Simulation summary

formula, space group, theory, result
NaSrP, P-62m, LAK, mean atomic volume 25.4 Å³/atom
Ba3Bi2Si3O12, P-1, HSEsol, computed smallest valence-to-conduction band separation at the same k-point 4.44 eV; computed electronic band gap Eg with SOC included 4.23 eV; theoretical density 5.74 g/cm^3; decomposition energy (negative if stable) 25 meV atom⁻¹
Cs2InSbI6, Fm-3m, hybrid DFT (HSE06), computed smallest valence-to-conduction band separation at the same k-point 0.14 eV
SiO2, I-42d, DFT (LDA), total magnetic moment per atom 0.00 μB/atom
Cd3AsSe4I, P63mc, r²SCAN+D4, theoretical density 5.43 g/cm^3; decomposition energy (negative if stable) 21 meV atom⁻¹
Na3Tm5Ag2Te10, P-3m1, HSEsol, ΔEf -1.31 eV atom⁻¹
Mg2MnH7, Cmcm, DFT (PBE), theoretical density 2.50 g/cm^3; decomposition energy (negative if stable) -8 meV atom⁻¹; E_coh 2.47 eV atom⁻¹
CoNi2In3, Cmmm, DFT (r2SCAN), total magnetic moment per atom 0.37 μB/atom
Ag2PdBr4, P21/c, hybrid DFT (HSE06), computed VBM–CBM gap 1.84 eV
Lu2CrO6, Ccce, DFT (r2SCAN), computed VBM–CBM gap 1.43 eV
Mg3SnP2Te2, P-4m2, DFT (r2SCAN), ΔEf -0.69 eV atom⁻¹
BaMgSiS4, Ama2, hybrid DFT (HSE06), computed VBM–CBM gap 4.36 eV
GeAsTe, R-3m, r²SCAN+rVV10, ΔEf -0.03 eV atom⁻¹
Pt2ZrSe6, P-31m, r²SCAN+rVV10, ΔEf -0.72 eV atom⁻¹
MgZn2Be2Se5, P1, r²SCANh, computed smallest valence-to-conduction band separation at the same k-point 3.68 eV; theoretical density 4.51 g/cm^3; decomposition energy (negative if stable) 29 meV atom⁻¹
In5BiSb4, I-4, r²SCAN+rVV10, theoretical density 5.98 g/cm^3; decomposition energy (negative if stable) 0 meV atom⁻¹; E_coh 2.86 eV atom⁻¹; N(EF) 0.00 per eV per atom